Simulation summary

At the HSE06-D3(BJ)//r2SCAN+rVV10 level, the reaction Si-H* + Si2H6 → Si-SiH2(SiH3)* + H2 on Si(110) surface with each topmost Si atom capped by one hydrogen atom (1.25 nm² of surface per supercell) (remark: r2SCAN+rVV10 missed its lab check on barriers) shows an activation energy from the adsorbed state of 2.52 eV and a TS energy relative to separated reactants of 2.18 eV.

At the rev-vdW-DF2//r2SCAN+rVV10 level, the etch step (*CH2)2(*O)SiF + H(g) → (*CH2)(*O)SiF• + *CH3 (H• breaking the Si-C back bond, from the C side; CH2 in place of two of the site's O neighbours) on hydroxylated α-cristobalite SiO₂(101) with 4.9 single silanols per nm² (periodic surface cell, 1.63 nm² in area) (remark: r2SCAN+rVV10 missed its lab check on barriers; semilocal DFT tends to lower or remove radicals' barriers) shows an activation barrier relative to the adsorbed state of 1.02 eV, a TS energy relative to separated reactants of 0.96 eV and a maximum energy climb along the reaction path, from any state to a later one of 1.02 eV.

At the rev-vdW-DF2//r2SCAN+rVV10 level, the reaction Ru(acac)2(CO)2 → Ru(acac)2(CO)* + CO (Ru(acac)2(CO)2 = bis(acetylacetonato)dicarbonylruthenium) on β-Si₃N₄(0001) with 6.0 OH/nm² and 6.0 NH/nm² (1.50 nm² of surface per supercell) (remark: r2SCAN+rVV10 missed its lab check on barriers; a lower path may exist; the saddle may be that of another motion; the slab has a lower form) shows an activation energy from the adsorbed state of 2.08 eV and a TS energy relative to separated reactants of 1.34 eV.